First-principles data

HSE06 gives tetragonal HfNb2CN2 [I4mm, No. 107] a calculated bandgap energy of 0.00 eV. r²SCAN gives the (100) surface of Sr2Pt4Si3 [I-4m2] (8.3 Å film) a work function φ of 3.83 eV. HSE06 predicts that a neutral vacancy on the P sublattice (site 1 of 2) in monoclinic ordered LaP0.8Sb0.2 [C2/m, No. 12] (30-atom simulation cell, with respect to the elemental phases) (remark: doubtful: it includes the strain energy of another functional's geometry) has a ΔEf of 3.28 eV. GGA-PBEsol predicts that a slab model of the (100) surface of TaW4Mo4 (around 10 Å in thickness, indices relative to the ordered structure's axes) has a work function φ of 4.24 eV. HSE06 predicts that the (010) face of monoclinic Ba2CaIn2Sb4 [C2/m, No. 12] (5.1 Å thick layer) (remark: doubtful: it includes the strain energy of another functional's geometry) has a surface energy σ of 0.53 J/m². mBEEF gives orthorhombic Ga2Al3PAs4 [Imm2, No. 44] (remark: doubtful: it includes the strain energy of another functional's geometry) a ΔEf of -0.57 eV per atom. r²SCAN predicts that Mn4Co3Ni [I4/mmm] has a density of states within about 0.2 eV of the Fermi energy of 0.699 states/eV per atom, a near-EF spin polarization of 84.42 % and a maximum local spin moment of 3.284 μ_B. HSE06 predicts that trigonal In5AlP2As4 [P3m1, No. 156] has a calculated largest energy gap near the Fermi level of 0.872 eV and a calculated energy of the lowest unoccupied state relative to the highest occupied state of 0.872 eV. r2SCAN+D4 gives the (110) face of cubic barium silicofluoride [Fm-3m, No. 225] (12.1 Å thick layer) an ionization potential of 7.85 eV. GGA-PBEsol predicts that the (110) face of tetragonal magnesium germanium nitride [I-42d, No. 122] (10.0 Å thick layer) has an electron affinity (EA) of 3.55 eV. HSE06 gives tetragonal dibarium germanate [I4/mmm, No. 139] a calculated minimum direct band gap of 4.623 eV. HSE06 predicts that the (010) face of monoclinic InAl4As2Sb3 [Cm, No. 8] (4.3 Å thick layer) has a surface energy σ of 0.48 J/m². LAK predicts that Sr5CaSn10 [Amm2] has a calculated bandgap energy of 0.00 eV. r²SCAN predicts that orthorhombic Ta3NbW3 [Amm2, No. 38] has a density of states within about 0.4 eV of the Fermi energy of 0.801 states/eV per atom and a ΔE_mix vs. I4/mmm Ta4W3 and I4/mmm Nb4W3 of 0.199 meV per atom. LDA predicts that Cd on the Bi site in hexagonal Bi2Ge3O9 [P63/m, No. 176] (1/4 substitution) (remark: doubtful: the moment doesn't fit the electron count, so bands are partly filled on this k-mesh) has a total spin magnetic moment of the cell of 0.871 μ_B and a maximum local spin moment of 0.142 μ_B. GGA-PBEsol predicts that Cs2IrCl4Br2 [I4/mmm] has a density of states within about 0.4 eV of the Fermi energy of 0.659 states/eV per atom, a near-EF spin polarization of -30.08 % and a maximum local spin moment of 0.531 μ_B.